* In2AlAs3 [Pm, monoclinic]: DFT-r2SCAN lattice parameter along the a axis 7.299 Å, unit cell dimension b 4.213 Å, cell length c 10.32 Å, volumetric mass density 5.038 g/cm³, mean distance to the closest neighbouring atom 2.534 Å, lattice angle β of the conventional cell 90.05 deg
* Pb4TeS3 [Pm-3m]: DFT-PBE isotropic shear modulus μ (Hill approximation) 27.02 GPa, isotropic Young's modulus in the Voigt–Reuss–Hill (VRH) scheme 68.20 GPa, Poisson's ratio (Voigt–Reuss–Hill average) 0.262, longitudinal sound speed in the polycrystalline material 3.362 km s⁻¹, polycrystalline transverse sound velocity 1.910 km s⁻¹, Debye temperature derived from elastic moduli 204.6 K
* Sb6SSe2Te6 [Cm], neutral Sb-on-Te antisite (site 1 of 4), 30-atom cell: PBE+D3(BJ) theoretical HOMO-LUMO energy gap ΔE_HL 0.000 eV
* Nb3W5Se8S8 [P1, triclinic]: PBE+D3(BJ) cell volume per atom 19.1 Å³/atom